| crystal | case | theory | result |
|---|---|---|---|
| InSe monolayer, free-standing, with one top-side Se point vacancy and one K atom | binding site reached from above the sheet | r2SCAN+rVV10 | Bader charge of K 0.88 e; Hirshfeld moment of K 0.01 μB; net spin moment 1 μB; shortest K-Se distance 3.26 Å |
| one K atom adsorbed on freestanding graphene with an SW defect | relaxed adsorption geometry | r2SCAN+rVV10 | Bader charge of K 0.90 e; shortest K-C distance 2.80 Å |